{"compound": "NiFe3Sb2(PO4)6", "space_group": "R3", "method": "r²SCAN+U", "effective mass of electrons [mₑ]": 8.00}
{"compound": "BaV10O15", "space_group": "Cmce", "method": "r²SCAN+U", "effective mass of electrons [mₑ]": 22.00}
{"compound": "Cs3NaCr2Cl9", "space_group": "P-3m1", "method": "r²SCAN+U+rVV10", "effective mass of electrons [mₑ]": 0.77}
{"compound": "Ag2ZnGeTe4", "space_group": "I-4", "method": "r²SCAN+rVV10", "effective mass of electrons [mₑ]": 0.16}
{"compound": "Rb2MgPd2O6", "space_group": "C2/m", "method": "DFT-r2SCAN", "effective mass of electrons [mₑ]": 1.90}
{"compound": "CeCrS3", "space_group": "Pnma", "method": "DFT-r2SCAN", "effective mass of electrons [mₑ]": 0.58}
{"compound": "NaSm(SeO3)(SeO4)", "space_group": "P21/c", "method": "DFT-r2SCAN", "effective mass of electrons [mₑ]": 2.10}
{"compound": "La3SbSe6", "space_group": "Cmc21", "method": "r²SCAN+rVV10", "effective mass of electrons [mₑ]": 1.10}